Crystal & Symmetry & Case & Method & Remark & Mean atomic volume [A^3/atom] \\
\hline
MgFeF$_{6}$ & R-3, #148 & +0.8% biaxial strain in the (0001) plane & PBEsol & doubtful: two programs disagree under PBEsol & 12.8 \\